Simulation summary

Fe13In2Ga in Amm2; BEEF-vdW (remark: doubtful: it includes the strain energy of another functional's geometry); mixing energy relative to Fe13Ga3 and Fe13In3 in the Amm2 structure: 14.93 meV per atom